First-principles data

Calculations on orthorhombic Ni5Co6Nb in Cmmm, No. 65 with DFT-PBEsol yield a magnetic moment of 0.82 Bohr magnetons per atom.
With DFT-r2SCAN, we obtain for ScOs2Ge2 in I4/mmm an E_f of -0.28 eV/atom.
Calculations on orthorhombic Cu3Pd2Co2 in Imm2, No. 44 (ε_[100] = -1%, uniaxial) with HSEsol yield an average DOS within approximately ±0.2 eV of the Fermi level of 0.293 states/eV per atom, a spin polarization near EF of -29.68 % and a max. atomic spin moment ms of 2.390 Bohr magnetons.
With DFT (LDA), we obtain for monoclinic Sn4CdPbTe6 in P2/m, No. 10 (pressure: 6 GPa) a calculated energy gap of 0.00 eV.
With HSE06+D3(BJ), we obtain for InAsS in C2/m (on the lattice of InSbS) a calculated Eg (direct) of 1.516 eV.
Calculations on C4H8Cl2N8Zn in P21/c with r2SCAN-L yield a calculated energy gap of 4.61 eV.
Calculations on orthorhombic MgCaS2 in Pmmn, No. 59 with DFT-PBEsol yield a K0 of 59 GPa.
Calculations on triclinic Hg2PbZn3S6 in P1, No. 1 with DFT-PBEsol yield an effective mass of electrons of 0.25 m₀.
With DFT-r2SCAN, we obtain for tetragonal Al2NiIr2MnNb2 in P-4m2, No. 115 (remark: without LO-TO splitting) a top zone-centre optical mode of 352 cm⁻¹.
With optB88-vdW, we obtain for LaAuCu2 in Cmcm (remark: doubtful: it includes the strain energy of another functional's geometry) an E_f of -0.45 eV/atom.
Calculations on monoclinic C2H4P4 in Cc, No. 9 (pressure: 3 GPa) with HSE06+D3 yield an average volume per atom of 13.4 Å^3/atom.
Calculations on Ru9Pt in P-6m2 (at 2.5 GPa) with PET-MAD-S 1.6 (machine-learned potential) yield an average volume per atom of 13.6 Å^3/atom.
Calculations on orthorhombic Rh3Sr4P in Pmm2, No. 25 with PET-OMat-S (machine-learned potential) yield an average volume per atom of 27.4 Å^3/atom.
With DFT-r2SCAN, we obtain for LaBiGeN2O2 in P3m1 an effective mass of electrons of 0.84 m₀.
With SevenNet-0 (machine-learned potential), we obtain for ilmenite-type manganese metagermanate in R-3, No. 148 ((0001) in-plane biaxial strain of -1.5%) a total energy per atom referenced to zero strain of 5.242 meV/atom and an average in-plane stress (σxx + σyy)/2 (tensile > 0) of -5.153 GPa.
With HSE06+D3(BJ), we obtain for tetragonal In2Cu2O2SSe in P4mm, No. 99 an average DOS within approximately ±0.2 eV of the Fermi level of 0.079 states/eV per atom.